DFT results

r2SCAN meta-GGA gives the 197Au Mössbauer spectrum of NiAuZn6 (P4/mmm) a quadrupole splitting ΔE$_Q$ of Au of 0.05 mm/s, a gold electric field gradient (V$_{zz}$) of 0.46 ×10²¹ V/m² and a gold electric field gradient (EFG) asymmetry parameter of 0.00.